LaYTiO5 (P4/mmm); r²SCAN; net magnetic moment μ: 0.0 μB per atom
CrNbRuSe6 (C2/m); r²SCAN+rVV10; net magnetic moment μ: 0.0 μB per atom